When unstrained SiC (4H, P63mc) is measured, the electron mass is 0.36 m_e (conductivity). Within WC, 4H-SiC (biaxially strained by +2% in the (0001) plane, cell otherwise fixed) (remark: doubtful: the result may have an error that comes from the set-up or the analysis) is found to have a conduction-band effective mass of 0.34 m₀.